Computed values

Crystal & Space group & Theory & Result \\
\hline
Y2SiS & R-3m, no. 166 & HSEsol & K0 78 GPa \\
Ag2Cu2TiS4 & I-42m, no. 121 & PET-MAD-S 1.6 (machine-learned potential) & enthalpy of formation -0.70 eV per atom \\